Calculated properties

Within transition-state theory on rev-vdW-DF2//r²SCAN+rVV10 (no better than guessing on published processes), the initial uptake of bis(cyclopentadienyl)dimethylhafnium after the inhibitor acetylacetone (enol) (100 Pa; a layer with a one-molecule gap in each cell wherever it stays) on bare W(110) versus amorphous SiO2 with 4.1 OH per nm² (precursor at 10 Pa) (remark: this method missed its lab check on sticking probabilities; first steps on ideal surfaces, not a film's selectivity; one patch of a glass that a learned potential made; the limits are for a further step that takes 1 s or no time; the slab has a lower form; this approach missed its lab check on selectivity; uptake on W(110) is rough) is found to have a lower limit of log_10[R_uptake(W(110))/R_uptake(SiO2)] at 250 °C of -12.7, a lower limit of log_10[R_uptake(W(110))/R_uptake(SiO2)] at 350 °C of -13.6, a maximum log10 ratio of uptake rates, W(110) over SiO2, at 250 °C (upper bound) of 0.1 and a maximum log10 ratio of uptake rates, W(110) over SiO2, at 350 °C (upper bound) of -0.5.